Calculated properties

Within DFT (r2SCAN), Cl substituting for Ti at the coincidence interface of C54 TiSi2(001) with Ti-terminated TiN(111) (one solute atom per 1.38 nm², matched at 7:19 surface cells, rotated by 4.2°, TiN strained by -3.1% and -3.6%, with a the shortest axis and c the longest) (remark: not checked against measurements; an idealized interface, with no sites tried inside the TiN; the host has moments that may be an artifact; the interface was relaxed in a higher electronic state; the conductor would break within itself first) is found to have a free-surface segregation energy from a substitutional site in bulk TiSi2 (negative if bound) (solute on the TiSi2 fracture surface) of -6.97 eV.
Within r2SCAN+rVV10, Cl substituting for Ti at the coincidence interface of C54 TiSi2(001) with two sheets of graphene (one solute atom per 0.59 nm², matched at 1:4 surface cells, rotated by 0.1°, graphene strained by -2.8% and -3.4%, with a the shortest axis and c the longest) (remark: not checked against measurements; an idealized interface, with no sites tried inside the graphene; a lower, rearranged form isn't counted) is found to have a free-surface segregation energy from a substitutional site in bulk TiSi2 (negative if bound) (solute on the TiSi2 fracture surface) of -6.42 eV.
Within DFT (r2SCAN), Cl substituting for Si at the metastable form of the coincidence interface of C54 TiSi2(001) with N-terminated wurtzite AlN(000-1) (one solute atom per 0.79 nm², matched at 4:9 surface cells, rotated by 0.1°, AlN strained by 2.5% and 1.9%, with a the shortest axis and c the longest) (remark: not checked against measurements; an idealized interface, with no sites tried inside the AlN; the clean interface may be only metastable; the conductor would break within itself first; includes a transfer of charge that parted faces wouldn't have) is found to have a free-surface segregation energy from a substitutional site in bulk TiSi2 (negative if bound) (solute on the AlN fracture surface) of -1.65 eV.